Calculated properties

formula, space group, system, method, remark, result
Ag2PdSn, Pmmn, "(100) surface, 4.6 Å film", LDA, -, work function 4.67 eV
monoclinic Sb2AsS2, C2/m, "(110) slab, 7.3-Å-thick slab", PBEsol, -, mean distance to the nearest neighbour 2.474 Å; distance between the film's outermost nuclei 9.015 Å; shortest distance between two atoms 2.415 Å
rhombohedral MgZn3S3Se, R3m, "indium on the zinc site (In_Zn) (next to 4 S), 1 out of 12", PET-OMat-S+D3(BJ) (machine-learned potential), -, substitution energy 1.11 eV
Nb2MoCN2, P-6m2, "(11-20) surface, 7.4 Å film", r2SCAN, -, density of states within about 0.2 eV of the Fermi level 0.557 states/eV per atom
monoclinic GePb3C3Sn, Cm, -, LDA, -, theoretical band gap 0.00 eV
TaWO4, Cmmm, "(100) surface, 10.5 Å film", PBE, doubtful, density of states within about 0.2 eV of the Fermi level 0.467 states/eV per atom
trigonal NiPtSi, P31m, "indium on the silicon site (In_Si) (next to 6 Ni and 3 Pt), 1 out of 9", PET-OMat-S (machine-learned potential), -, substitution energy 1.26 eV
trigonal SnSi3, P3m1, "neutral silicon vacancy (V_Si) (next to 1 Si and 3 Sn), periodic cell with 36 atoms", HSE06, -, theoretical gap between filled and empty levels 0.000 eV; largest spin moment on one atom 0.000 μB
cubic Cu, Fm-3m, -, PBE+D3, -, density of states within about 0.4 eV of the Fermi level 0.276 states/eV per atom
tetragonal ScInN2, P4/mmm, "(110) slab, 9.0-Å-thick slab", PBE, -, electron affinity 3.37 eV
orthorhombic CsAuSe, Cmcm, "neutral cesium-on-gold antisite defect (Cs_Au), relative to the pure elements, supercell of 24 atoms", PBE+D4, doubtful: it includes the strain energy of another functional's geometry, formation energy -0.55 eV
beta-Ge3N4, -, "(0001) slab, 4.7-Å-thick slab", HSE06@PBE, -, ionization potential 6.93 eV